| crystal | symmetry | system | functional | remark | net spin moment of the cell [μB] | largest spin moment on one atom [μB] |
|---|---|---|---|---|---|---|
| Al2BN3 | - | neutral boron vacancy defect in a sheet, 24-atom simulation cell | DFT (PBEsol) | - | 3 | 0.616 |
| InSb (indium monoantimonide) | Cmc2_1, no. 36 | titanium on the indium site, 6.25% Ti doping, +3.6% biaxial strain in the (11-20) plane | HSE06 hybrid DFT | - | 1 | 0.535 |
| TiSiC2 | R3m | P substituting for C (next to 3 Si and 1 Ti), 7.14% P | PW91 | doubtful | 0.001 | 0.000 |
| Sc2TiSiO7 | Cm, no. 8 | neutral copper interstitial defect, 33-atom simulation cell | r2SCAN meta-GGA | - | 1 | 0.345 |